Compound, Space group, Method, Remark, Bulk modulus [GPa]
Cd5S3SeTe, #160, MACE-MPA-0 (machine-learned potential), -, 43
Rb3Bi3Te2SSe3, #8, PET-OMat-S (machine-learned potential), -, 27
Hf2GeSiO8, #35, MACE-MPA-0 (machine-learned potential), -, 208
HgGeF6, R-3, r2SCAN, -, 31
SrSnZnSb2 (strontium tin zinc antimonide), #36, PBEsol, -, 41
Ca-Rh-Zn compound CaRhZn2, #160, PBEsol, -, 63
Hf3ZrC (hafnium zirconium carbide), #221, MACE-MPA-0 (machine-learned potential), -, 121
GaAlSb2, R3m, PBEsol, -, 50
Ta2NbW3C4 (tantalum niobium tungsten carbide), #6, PET-MAD-S 1.6 (machine-learned potential), -, 281
Cs2PdH6, Fm-3m, MACE-MPA-0 (machine-learned potential), -, 21
VFe3Se4 (vanadium iron selenide), #215, r2SCAN, doubtful, 33
Cd3Zn2STe4, #44, Stillinger-Weber (force field), -, 49
Na-Pd compound NaPd2, #227, PBEsol, -, 96
Zr-Co-Au-Al compound Zr3CoAu5Al3, #44, EAM (force field), doubtful: it relaxed to a cell whose proportions differ from the given one's by over 8%, 98
Rh-Cd-In compound Rh2CdIn3, #69, MACE-MPA-0 (machine-learned potential), -, 82
Sr3CaN4H2, #1, PBEsol, -, 44
RbK2Cu3As2 (rubidium potassium copper arsenide), #166, MACE-MPA-0 (machine-learned potential), -, 22
LuAgS2, C2, PBEsol, -, 77
ZrHfZn, I4mm, PBEsol, -, 112
Fe-Al compound Fe4Al3, #139, PET-OMat-S (machine-learned potential), -, 118
Pd8Al, I4/mmm, PBEsol, -, 200
Y3TiO (yttrium titanium oxide), #221, PBEsol, -, 71
SrAg4P2 (strontium silver phosphide), #166, PBEsol, -, 78
HgGaAlTe2Se2, C2, PBEsol, -, 34
SrZnB2O5, #5, SevenNet-0+D3(BJ) (machine-learned potential), -, 60
Li3BiS4, I-42m, PET-OMAD-S (machine-learned potential), -, 31
FeB-type TiSi, #62, r2SCAN, -, 155
TaNbAs2P2, #8, PBEsol, -, 157
Ni-Cu-Al compound NiCuAl2, #187, PBEsol, -, 138
Sr2AuP (strontium gold phosphide), #160, PBEsol, -, 34
WSi (tungsten silicide), #129, r2SCAN, -, 256
RbYSnBr6, P312, MACE-MPA-0 (machine-learned potential), -, 10